LDA on r²SCAN+rVV10 geometries run on a free-standing (001) film of 6 cation layers cut from antipolar orthorhombic (Pbca) Hf0.5Zr0.5O2, indexed on a 10.0 × 5.2 × 5.1 Å cell, Hf and Zr in alternate planes, bare (remark: not checked against measurements; it may have no barrier to the lower form; only metastable) finished: E_surf (mean of both faces) = 2.0 J/m^2, relative energy with the bulk monoclinic (P21/c) phase set to zero = 578.8 meV per cation, magnitude of the vacuum-level step across the film = 0.00 eV